Computed values

Formula	Symmetry	System	Functional	Remark	Result
alpha-CTa2	P-3m1, trigonal	(11-20)-oriented surface, slab thickness = 6.2 Å	GGA-PBEsol	-	density of states within about 0.2 eV of the Fermi level 0.973 states/eV per atom
Mn2FeGe3	Cmmm, orthorhombic	-	DFT-LDA	-	density of states within about 0.4 eV of the Fermi level 0.530 states/eV per atom; spin polarisation near the Fermi level -26.71 %; largest spin moment on one atom 2.261 μB
InBiTe2	R3m, rhombohedral	(11-20)-oriented surface, slab thickness = 13.1 Å	HISS	-	calculated smallest direct gap 1.133 eV
Zr8Pt2In3Ga3	I4/mmm, tetragonal	-	r²SCAN+D3(BJ)+SOC	doubtful: the cells may differ in a second way, such as a distortion that only some of them made, so their differences needn't come from the stated change	density of states within about 0.4 eV of the Fermi level 0.637 states/eV per atom